{"compound": "CoFeScZr", "space_group": "P4mm", "method": "PBEsol", "V/N [Å^3/atom]": 15.0}
{"compound": "Ag₂Br₂HgI₂", "space_group": "P1", "system": "-0.75% equibiaxial strain in (010)", "method": "AM05", "V/N [Å^3/atom]": 34.7}
{"compound": "LiNaSbTl", "space_group": "R3m", "method": "PET-OMat-S (machine-learned potential)", "V/N [Å^3/atom]": 28.9}
{"compound": "Cd₃GeN", "space_group": "Pm3̄m", "method": "TM", "V/N [Å^3/atom]": 18.7}
{"compound": "ORb₆Te₂", "space_group": "Fm3̄m", "method": "MACE-MPA-0 (machine-learned potential)", "V/N [Å^3/atom]": 39.6}
{"compound": "Cl₆Cs₂InK", "space_group": "R3̄", "method": "PET-OMAD-S+D3(BJ) (machine-learned potential)", "V/N [Å^3/atom]": 30.6}
{"compound": "BiScZr", "space_group": "I4/mmm", "method": "TM", "V/N [Å^3/atom]": 23.8}
{"compound": "MoTaW₂", "space_group": "Immm", "system": "under 16 GPa", "method": "PBEsol", "V/N [Å^3/atom]": 15.2}
{"compound": "Al₂CuRh", "space_group": "P6₃mc", "method": "HSE06", "V/N [Å^3/atom]": 14.4}
{"compound": "AlGa₂In₂P₅", "space_group": "Imm2", "method": "LDA", "V/N [Å^3/atom]": 21.7}
{"compound": "KNbO₆Y₂", "space_group": "C2/m", "method": "vdW-DF3-opt1", "V/N [Å^3/atom]": 13.7}
{"compound": "Ga₃La₄Ni", "space_group": "Pmm2", "method": "SG4", "V/N [Å^3/atom]": 25.2}